First-principles data

BEEF-vdW run on Hf6Zr2C4N (C2/m, no. 12) (remark: doubtful: it includes the strain energy of another functional's geometry) finished: E_mix (ref. Hf8C4N and Zr8C4N, both R-3m) = -0.142 meV/atom